DFT results

* Cr1 La1 Se3 in No. 62, at 600 K: r2SCAN upper cut-off frequency enclosing 50% of the integrated spectral thermal conductivity κ(ω) 54 1/cm, upper cut-off frequency enclosing 90% of the integrated spectral thermal conductivity κ(ω) 120 1/cm
* SiNF in Pmn21, at 300 K: r²SCAN+rVV10 upper cut-off frequency enclosing 50% of the integrated spectral thermal conductivity κ(ω) 259 1/cm, upper cut-off frequency enclosing 90% of the integrated spectral thermal conductivity κ(ω) 511 1/cm